First-principles data

Within ωB97X-D3(BJ), gaseous AsMe⁺ (doublet, cation of: methylarsenic) is found to have a d(As–C) of 1.876 Å.
Within HSE06 on r2SCAN geometries, an O atom (bonded to 1 Ga and 3 Zn; 2.33 Å from the defect) at an O vacancy (charge 0; the missing O was bonded to 2 Ga and 3 Zn; nearest metals Zn at 1.7 Å, Ga at 1.7 Å, Ga at 2.3 Å, Zn at 2.4 Å and Zn at 2.5 Å) in InGaZnO4 in a low-density amorphous state at 5.53 g/cm³ (remark: such values missed their lab check; a learned potential made the glass) is found to have a ¹⁷O QCC (C_Q) of -2.08 MHz.
Within r2SCAN meta-GGA, Al occupying one W lattice site in an a-SiO2 stack with W(110) top and bottom electrodes and excess O at an areal density of 1.8 nm⁻² (electrode plane in contact with the oxide, interface 1, first shell of 2 O + 8 W, defect coverage 8.8×10¹³ cm⁻²) (remark: one site in one model; only its sign was checked against measurements) is found to have a ΔΦ_B,n (> 0 when the effective work function increases) of 0.05 eV.
Within B2GP-PLYP-D3(BJ)//ωB97X-D3(BJ), Cl⁺ fragment ion production via e⁻ + GaH2Cl → GaH2 + Cl⁺ + 2e⁻ in the gas phase (remark: not checked against measurements) is found to have a thermochemical threshold at 0 K of 17.43 eV.